According to phonons alone in PBEsol, with the spins held in order, at 300 K, the vanadium tungsten manganese boride VW$_{2}$MnB$_{4}$ (space group Pmm2, No. 25) has a mean free path of conduction electrons at 300 K limited by lattice vibrations alone of 6.5 nm and an intrinsic (phonon-limited) resistivity ρ at 300 K of 19.44 μΩ-cm. According to r2SCAN+DMFT at 600 K with a fixed double counting, paramagnetic, with an assumed rate for phonons, the iron aluminum boride Fe$_{21}$Al$_{2}$B$_{6}$ (space group Fm$\bar{3}$m, No. 225) has a DMFT resistivity at 600 K of 87 μΩ-cm and a thermoelectric power calculated within DMFT at 600 K of 1.1 μV K⁻¹. At the r2SCAN+rVV10 level, CsAgGeF6 (space group P312) shows a ΔE$_{f}$ of -2.53 eV per atom. At the r2SCAN+rVV10 level, Bi$_{4}$I$_{2}$O$_{5}$ (space group P2$_{1}$/c, No. 14) shows a theoretical minimum vertical gap between the valence and conduction bands of 2.97 eV.